CePt in Cmcm; SCAN; local spin moment on Ce: 0.66 μB
CeSn3 in Pm-3m; MS2; local spin moment on Ce: 1.00 μB